First-principles data

Formula	Symmetry	Case	Functional	Mean density of states in a window of roughly ±0.2 eV centred on EF [states/eV per atom]	Strain energy [meV atom⁻¹]	Stress along the uniaxial loading direction (positive for tension) [GPa]
PtPdSi2	Pmn21	+2.4% uniaxial strain along [100], other dimensions held	PBE	0.249	5.642	4.804